Formula	Space group	Functional	Atomic volume [Å³/atom]
Ga2Al2P3As	Pm, No. 6	GFN1-xTB (tight binding)	22.1